Simulation summary

When Cs2LiYSb2 (space group P42/nmc) is calculated with r²SCAN, the average volume per atom is 39.0 Å³/atom.

We ran DD-r2SCANH with spin-orbit coupling on Li3AuC4 (space group R32) and found that its DD-r²SCANH direct–fundamental gap difference Eg,dir − Eg is 0.58 eV.

We ran PBEsol+DMFT at 600 K on Pb2MnWO6 (lead manganese tungstate) (space group Fm-3m) and found that its percentage of magnetic-ion-derived states at the poorer edge of the DMFT gap Eg, reported as 0 if Eg is zero or set by a wide band is 0.0 % and its average long-lived magnetic moment of the Mn atoms from DMFT is 4.8 μB.

We ran r²SCAN on Ni3PbGeS2 (space group R-3m) and found that its ΔHf is -0.29 eV atom⁻¹.

Experimentally, PtI2 (phase not stated) has a formation enthalpy of -16.7 kJ/mol (298 K). When PtI2 (space group R-3) is calculated with r2SCAN+rVV10, the ΔHf is -0.08 eV atom⁻¹.

We ran r²SCAN on Rb2BiBS4 (space group P21/m) and found that its average volume per atom is 28.6 Å³/atom.

When Fe3Zn (space group P63/mmc) is calculated with r²SCAN, the maximum on-site magnetic moment is 2.74 μB, the saturation magnetization is 1.86 T, the abs(P(EF)) is 68 % and the energetic preference for ferromagnetism over the lowest-lying alternative ordering is 59 meV per magnetic atom.

We ran r²SCAN on Li2Zn3O4 (space group P-4m2) and found that its magnetic moment is 0.00 μB per atom.